Calculated properties

We ran r²SCAN+rVV10 on W(110) slab, initially bare, with F surface coverage of 7.1 atoms per square nanometre (0.85 nm² cell) and found that its mean Bader charge (added F bonded to 2 W) is -0.73 e and its mean F-W bond length (added F bonded to 2 W) is 2.114 Å.
When interstitial tungsten in 2H-AlN is calculated with HSE (remark: a lower state may be missing; the guest may have taken a host atom's site; spin-orbit coupling matters here, and is left out; less sure for a partly filled d or f shell; an unsure finite-size correction; the host's gap may be too narrow; this method missed its lab check), the transition level above valence band (+5/+4) is 0.42 eV and the transition level below conduction band (+5/+4) is 5.18 eV.
When the gas-phase reaction WCl5(AsH3) → WCl5 + AsH3 is calculated with r²SCAN-D4//PBE0-D3(BJ) (remark: this method missed its lab check; spin-orbit coupling is treated only roughly), the bond dissociation enthalpy at 298 K is 43.1 kJ/mol.
When the reaction PH3 → PH2* + H* on adsorbate-free Si(100) with p(2×2) dimer buckling (1.18 nm² cell) is calculated with HSE06-D3(BJ)//r²SCAN+rVV10 (remark: r2SCAN+rVV10 missed its lab check on barriers; a lower path may exist), the activation barrier (from the adsorbed state) is 0.52 eV and the transition-state energy (relative to the separated reactants) is -0.90 eV.
We ran r²SCAN+rVV10 on a surface Ru atom (bonded to O and 9 Ru, and to Cl of the adsorbate; 1.1 Å below the adsorbate-free surface's top heavy atom; one of 3 alike) beside adsorbed atomic Cl on (2×2)-O_hcp/Ru(0001) at θ_O = 0.25 (coverage 0.99 per nm²) and found that its bond length Ru-O is 2.01 Å, its shortest bond length Ru-Ru is 2.59 Å, its longest bond length Ru-Ru is 2.83 Å and its bond length Ru-Cl (to the adsorbate) is 2.48 Å.
When the reactant complex of the gas-phase ligand exchange WO2Cl2 + SiH3N(CH3)2 → WO2(N(CH3)2)Cl + SiH3Cl (singlet) is calculated with PW6B95-D3(BJ)//ωB97X-D3(BJ) (remark: not checked against measurements), the enthalpy at 298 K relative to the separated reactants is -71.6 kJ/mol.
We ran HSE06-D3(BJ)//r²SCAN+rVV10 on the etch step (*O)3SiF + MeOH(g) → (*O)2SiF(OCH3) + *OH (MeOH breaking the Si-O back bond) on OH-terminated SiO2(101) (α-cristobalite, single silanols, 4.9 OH nm⁻²) (1.63 nm² cell) (remark: not checked against measurements) and found that its adsorption energy before reaction (negative if bound) is -0.71 eV, its reaction energy (from the separated reactants to the product) is 0.47 eV and its reaction energy (from the separated reactants to the product, at the best site found) is -0.13 eV.
We ran r²SCAN with spin–orbit coupling + Boltzmann transport with a constant mean free path on PdLi2Sb [F-43m] (r2SCAN structure) (remark: the same calculation in r2SCAN missed its lab check) and found that its apparent carrier density from the size of the mean Hall coefficient at 295 K is 2.35 ×10²² cm⁻³ and its Hall mobility at 295 K per nm of mean free path is 2.22 cm²/(V s).
When Cl-for-Si substitution at the CSL interface of tetragonal MoSi2(110) and TiN(111) (Ti-terminated) (one solute atom per 0.71 nm², matched at 4:9 surface cells, rotated by 0.1°, TiN strained by 0.9% and 0.6%) is calculated with RPBE (remark: the same calculation in r2SCAN missed its lab check; an idealized interface, with no sites tried inside the TiN; the conductor would break within itself first), the Rice-Wang change in the work of separation per solute atom (negative if embrittling) (solute on the MoSi2 fracture surface) is -3.31 eV.
When the splitting of the silicon–hydrogen bond of Si(SiH3)(OH)2–H (a cluster mimicking silicon) by HF dissolved in water (3 further explicit waters, etchant at 1 mol/L, an alternative to the lowest path found, associative path) is calculated with LC-ωPBE-D3(BJ)/SMD//B3LYP-D4 (remark: this method missed its lab check), the Gibbs energy barrier at 25 °C (largest rise from the reactants or any minimum reached first) is 70.7 kJ/mol.
When an N atom (in C2H6N; bonded to 2 C, and to Ge of the surface) of the adsorbed product of the step Ge-H* + SiMe3(NMe2) → Ge-NMe2* + SiHMe3 on Ge(100)-(2×1):H with H–Ge–Ge–H dimers (coverage 0.78 per nm²) is calculated with r²SCAN ΔSCF on r²SCAN+rVV10 geometries (remark: not checked against measurements; the product may have lower forms), the core-level N 1s binding-energy shift (relative to N bonded to 2 C and Si in gaseous SiMe3(NMe2)) is -1.29 eV, the initial-state part of the N 1s shift (relative to N bonded to 2 C and Si in gaseous SiMe3(NMe2)) is 0.94 eV and the final-state (screening) part of the N 1s shift (relative to N bonded to 2 C and Si in gaseous SiMe3(NMe2)) is -2.23 eV.
We ran RPBE on a 6-atom Pd cluster on bare β-Mo2N(001) (lowest form found, unreacted with the surface) (remark: the same calculation in r2SCAN+rVV10 missed its lab check) and found that its binding energy per atom against isolated adatoms (positive if bound) is -0.17 eV, its energy to detach one atom as an isolated adatom is -0.83 eV, its binding energy per atom against free atoms (positive if bound) is 3.16 eV and its energy to split into adsorbed clusters of 3 and 3 atoms is 0.49 eV.